Calculated properties

TePI (space group P3m1, no. 156); r2SCAN+D3(BJ); computed band gap E$_{g}$ 0.9 eV
Hg$_{3}$ZnSe$_{4}$ (space group I$\bar{4}$2m, no. 121); HSE06; computed band gap E$_{g}$ 0.4 eV
ZrKO$_{3}$ (space group C2/m, no. 12); rev-vdW-DF2; computed band gap E$_{g}$ 3.3 eV
Ba3MgO (space group Pm-3m), +1% biaxial strain in the (001) plane; HSE06; computed band gap E$_{g}$ 0.0 eV
SnMg$_{3}$Te$_{4}$ (space group P4/mmm, no. 123); r2SCAN+SOC; computed band gap E$_{g}$ 0.0 eV
Pt$_{3}$GeSi$_{2}$ (space group C222, no. 21), on the lattice of Pt3PdSi2; HSE12s; computed band gap E$_{g}$ 0.0 eV
Zn$_{2}$MgBa (space group Amm2, no. 38); WC; computed band gap E$_{g}$ 0.0 eV
HgZn4Se4Te (space group Imm2); AM05; computed band gap E$_{g}$ 0.4 eV
Zn5Si (space group P-62m), on the lattice of Cu5Si; HISS+SOC; computed band gap E$_{g}$ 0.0 eV
AlNiCo$_{2}$ (space group P4/mmm, no. 123), -3% uniaxial strain along [110]; HSE03; computed band gap E$_{g}$ 0.0 eV
InTlNa$_{2}$Br$_{4}$ (space group P2/m, no. 10); evGW@r2SCAN; computed band gap E$_{g}$ 4.4 eV
Mg2SeS (space group P4/mmm), 3 + 3 superlattice; HSE06; computed band gap E$_{g}$ 3.1 eV